tetragonal yttrium dicarbide(001) (6.1 Å thick layer) was studied in MS0, where its density of states within about 0.2 eV of the Fermi level equals 0.283 states/eV per atom. Gold replacing palladium in orthorhombic platinum palladium silicide (PtPdSi) (#62) (site fraction 1/8) was studied in AM05, where its density of states within about 0.4 eV of the Fermi level equals 0.188 states/eV per atom. Within HISS, monoclinic TaPt$_{2}$S$_{2}$Se$_{4}$ (#8) is found to have a calculated band gap of 0.00 eV. rhombohedral Ba-Ag-Cu compound Ba$_{2}$AgCu (#160) was studied in GGA-PBEsol (remark: without LO-TO splitting), where its highest zone-center phonon frequency equals 152 cm-1. The (001) surface of CrAsTe (P213) (9.4 Å film) was studied in HSE, where its calculated band gap equals 0.68 eV. monoclinic La$_{4}$H$_{8}$Br$_{3}$Cl (#6) was studied in BEEF-vdW, where its formation energy equals -1.19 eV/atom. Fe3Al (Fm-3m) was studied in LDA, where its density of states within about 0.4 eV of the Fermi level equals 1.161 states/eV per atom, its spin polarisation near the Fermi level equals -20.18 % and its largest spin moment on one atom equals 2.315 μB. In the lab, Fe3Al (Fm-3m) shows an ordered moment of 1.46 μB (for Fe, Fe II site, average). tetragonal Ti-Ga compound Ti$_{2}$Ga$_{5}$(100) (#127) (4.5 Å thick layer) was studied in PBEsol+D3(BJ)+SOC (remark: doubtful: it includes the strain energy of another functional's geometry), where its surface energy equals 2.25 J/m2.